Computed values

Calculations on ZnIn2TiO6 in No. 146 with r2SCAN yield a refractive index for light polarized perpendicular to the c axis of 2.236 and a refractive index for light polarized along the c axis of 2.119.